Calculated properties

tetragonal Sr3SiO5(101) on top of rhombohedral Bi2Se3(0001) by r²SCAN+rVV10 with HSE06 band edges -> valence offset (film less substrate) -1.20 eV, conduction offset (film less substrate) 4.20 eV
cubic BaSnO3(110) on top of orthorhombic Sr2Nb2O7(010) by r²SCAN+rVV10 with HSE06 band edges -> valence offset (film less substrate) 0.0147 eV, conduction offset (film less substrate) -1.45 eV
C2/m Ga2O3(100) on F-43m ZnTe(100) by r²SCAN+rVV10 with HSE06 band edges -> valence offset (film less substrate) -3.43 eV, conduction offset (film less substrate) -1.29 eV
cubic ZnTe(110) on top of orthorhombic InI(010) by r²SCAN+rVV10 with HSE06 band edges -> valence offset (film less substrate) -0.366 eV, conduction offset (film less substrate) 0.252 eV
orthorhombic MgB4(101) on top of SiC(110) (F-43m) by r²SCAN+rVV10 with HSE06 band edges -> valence offset (film less substrate) 1.94 eV, conduction offset (film less substrate) 0.395 eV
cubic MgO(100) on top of orthorhombic K2PtS2(011) by r²SCAN+rVV10 with HSE06 band edges -> valence offset (film less substrate) -1.95 eV, conduction offset (film less substrate) 2.34 eV
I-42d MgGeAs2(110) on Pbam Bi2Al4O9(100) by r²SCAN+rVV10 with HSE06 band edges -> valence offset (film less substrate) 1.75 eV, conduction offset (film less substrate) -0.596 eV
cubic Ar(110) on top of orthorhombic MoO3(100) by r²SCAN+rVV10 with HSE06 band edges -> valence offset (film less substrate) -1.45 eV, conduction offset (film less substrate) 5.76 eV
cubic LiBr(100) on top of cubic LaN(100) by r²SCAN+rVV10 with HSE06 band edges -> valence offset (film less substrate) -1.64 eV, conduction offset (film less substrate) 3.85 eV
cubic LiBr(110) on top of cubic CsBr(110), coincidence cell 2 by r²SCAN+rVV10 with HSE06 band edges -> valence offset (film less substrate) -0.623 eV, conduction offset (film less substrate) -0.0562 eV
cubic CdF2(110) on top of tetragonal CuBSe2(101) by r²SCAN+rVV10 with HSE06 band edges -> valence offset (film less substrate) -4.35 eV, conduction offset (film less substrate) -1.47 eV
trigonal La2O3(0001) on top of cubic HfO2(111) by r²SCAN+rVV10 with HSE06 band edges -> valence offset (film less substrate) 0.990 eV, conduction offset (film less substrate) 0.832 eV
Pm-3m KMgF3(100) on Fm-3m CaF2(111) by r²SCAN+rVV10 with HSE06 band edges -> valence offset (film less substrate) 0.506 eV, conduction offset (film less substrate) 0.811 eV
SiO2(001) (P4_12_12) on top of cubic ZnAl2S4(100) by r²SCAN+rVV10 with HSE06 band edges -> valence offset (film less substrate) -1.86 eV, conduction offset (film less substrate) 2.28 eV
cubic RbF(100) on top of orthorhombic Ca2SnO4(010) by r²SCAN+rVV10 with HSE06 band edges -> valence offset (film less substrate) -2.80 eV, conduction offset (film less substrate) 0.463 eV
cubic BaSnO3(110) on top of cubic BeSe(110) by r²SCAN+rVV10 with HSE06 band edges -> valence offset (film less substrate) -2.37 eV, conduction offset (film less substrate) -3.13 eV
orthorhombic MgSiN2(120) on top of tetragonal SnO2(100), coincidence cell 3 by r²SCAN+rVV10 with HSE06 band edges -> valence offset (film less substrate) 1.01 eV, conduction offset (film less substrate) 3.75 eV
tetragonal Ba2ZrS4(001) on top of monoclinic ZrS3(001) by r²SCAN+rVV10 with HSE06 band edges -> valence offset (film less substrate) 1.39 eV, conduction offset (film less substrate) 0.788 eV
cubic NaCl(110) on top of orthorhombic InPO4(112) by r²SCAN+rVV10 with HSE06 band edges -> valence offset (film less substrate) -0.332 eV, conduction offset (film less substrate) 1.83 eV
cubic NaBr(110) on top of rhombohedral CsGeI3(11-20) by r²SCAN+rVV10 with HSE06 band edges -> valence offset (film less substrate) -1.76 eV, conduction offset (film less substrate) 2.51 eV
P42/mnm SnO2(100) on Pnma Bi2S3(100) by r²SCAN+rVV10 with HSE06 band edges -> valence offset (film less substrate) -1.77 eV, conduction offset (film less substrate) -0.539 eV
cubic NaF(100) on top of cubic TmNiSb(100) by r²SCAN+rVV10 with HSE06 band edges (remark: 4f levels left out) -> valence offset (film less substrate) -6.92 eV, conduction offset (film less substrate) 1.53 eV
orthorhombic BiVO4(001) on top of orthorhombic RuP2(001) by r²SCAN+rVV10 with HSE06 band edges -> valence offset (film less substrate) -2.66 eV, conduction offset (film less substrate) -0.153 eV
cubic KF(100) on top of orthorhombic BaI2(001), coincidence cell 2 by r²SCAN+rVV10 with HSE06 band edges -> valence offset (film less substrate) -3.42 eV, conduction offset (film less substrate) 1.08 eV